- SnHgNa₂S₄ (I-42m, No. 121): a learned potential, harmonic, on a structure that the potential relaxed and DFT didn't frequency of the softest zone-centre optic mode with a machine-learning interatomic potential (negative when imaginary) 42 1/cm, highest zone-centre mode wavenumber from an ML force field neglecting LO/TO splitting 364 1/cm, phonon ω_min over cell-doubling q (ML potential, < 0 if imaginary) 14 1/cm, largest imaginary phonon frequency from a machine-learning potential (given as negative, 0 if none) 0 1/cm, maximum phonon frequency (machine-learning potential) 383 1/cm, mean phonon frequency ⟨ω⟩ (MLIP) 186 1/cm